Task: estimate the HSE06 hybrid DFT result for monoclinic Mg2FeTa2O8 (space group C2/c).
Answer: highest Fe on-site moment magnitude within atom-centered spheres 3.44 μ_B

Task: estimate the r2SCAN+U result for CuCoCrO4 (space group P4122).
Answer: number of 3d electrons per copper atom in filled states 9.0, copper 3d band centre (filled states only, valence band top at zero) -5.07 eV, number of 3d electrons per cobalt atom in filled states 7.1, cobalt 3d band centre (filled states only, valence band top at zero) -3.24 eV, number of 3d electrons per chromium atom in filled states 4.0 and chromium 3d band centre (filled states only, valence band top at zero) -2.54 eV